Simulation summary

Crystal, Space group, System, Method, Remark, Result
D019 Ti3In, P63/mmc, -, revPBE, doubtful: it includes the strain energy of another functional's geometry, ΔEf -0.1 eV/atom
CoIr3, #44, -, DFT-PBE, -, density 19.05 g cm⁻³; mean NN distance 2.666 angstrom; length of lattice vector a 2.721 angstrom; b lattice parameter 8.662 angstrom; lattice constant c 4.702 angstrom; Co–neighbour distance averaged over the 12 closest atoms 2.695 angstrom
GeBi2Sb2Te7, #156, "In-on-Sb substitution (InSb) (site 1 of 2), 1/6 substitution", rVV10, doubtful, substitutional energy -0.2 eV
RuCoSi2(110) surface, #123, 4.1 Å thick, DFT-PBEsol, -, mean NN distance 2.367 angstrom; height difference between the highest and lowest nuclei in the film 2.021 angstrom; shortest interatomic contact 2.331 angstrom